Simulation summary

Q: What does MACE-MPA-0 (machine-learned potential) give for a neutral In-on-Ga antisite defect in a sheet of ordered In0.5Ga0.5Se (32-atom cell, from the pure elements)?
A: The defect formation energy is 0.2 eV.

Task: estimate the r2SCAN meta-GGA result for neutral H in an interstitial position in tetragonal Ba2 O6 Sn1 Zr1 (space group P4/mmm, no. 123) (30-atom cell, from the pure elements).
Answer: defect formation energy 3.0 eV

Q: What does DFT (PBEsol) give for a neutral Li-on-In antisite defect in tetragonal lithium indium oxide (LiInO2) (space group I41/amd, no. 141) (under +1.2% of biaxial strain in the (001) plane, 32-atom cell, from the pure elements)?
A: The defect formation energy is 3.1 eV.

Q: What does r2SCAN+D3(BJ) give for a neutral missing F atom (next to 4 Cs and 2 Rb) in cubic ordered Cs0.75Rb0.25F (space group Pm-3m, no. 221) (32-atom cell, from the pure elements)?
A: The defect formation energy is 6.3 eV.

Task: estimate the DFT (PBEsol) result for a neutral missing N atom in aluminum nitride (AlN) (under +1% of biaxial strain in the (0001) plane, 36-atom cell, Al-rich).
Answer: defect formation energy 3.1 eV

Task: estimate the SevenNet-l3i5 (machine-learned potential) result for neutral H in an interstitial position in baddeleyite (zirconium dioxide) (24-atom cell, Zr-rich).
Answer: defect formation energy 1.5 eV

Q: What does PET-OMAD-S+D3(BJ) (machine-learned potential) give for a neutral W vacancy in 2H-WS2 (space group P63/mmc) (24-atom cell, W-rich)?
A: The defect formation energy is 6.2 eV.

Q: What does LAK give for a neutral missing Ge atom in orthorhombic C3 Ge1 Si4 (space group Amm2, no. 38) (32-atom cell, from the pure elements) (remark: doubtful: it includes the strain energy of another functional's geometry)?
A: The defect formation energy is -1.3 eV.

Task: estimate the PET-OMat-S (machine-learned potential) result for a neutral missing S atom in rhombohedral manganese(II) sulfide (MnS) (space group R-3m, no. 166) (28-atom cell, Mn-rich).
Answer: defect formation energy 1.6 eV

Task: estimate the DFT-LDA result for a neutral Al-on-Co antisite defect in rhombohedral cobalt aluminide (CoAl) (space group R-3m, no. 166) (32-atom cell, Co-rich) (remark: doubtful: it includes the strain energy of another functional's geometry).
Answer: defect formation energy 0.7 eV

Task: estimate the DFT (PBE) result for a neutral S-on-Li antisite defect in monoclinic Li1 P1 S3 (space group C2/m, no. 12) (30-atom cell, from the pure elements).
Answer: defect formation energy 4.2 eV

Q: What does r2SCAN meta-GGA give for a neutral Zn-on-Ge antisite defect in chalcopyrite ZGP (32-atom cell, from the pure elements) (remark: doubtful: it includes the strain energy of another functional's geometry)?
A: The defect formation energy is 1.1 eV.